Computed values

Formula, Case, Method, Remark, Mean nearest-neighbor distance of C [Å], Displacement of C from the lattice site [Å], Mean nearest-neighbor distance of the replaced atom in the undoped host [Å]
Ga-site-doped GaP (F-43m) with 7.7×10²⁰ C atoms per cm³ (3.12% of that sublattice), "periodic array of neutral dopants, at the undoped r2SCAN lattice, site symmetry -43m", r2SCAN meta-GGA, not checked against measurements, 2.035, 0.00, 2.361